BC8 silicon was studied in PW91, where its relative energy (diamond lattice taken as zero) equals 163.6 meV atom⁻¹.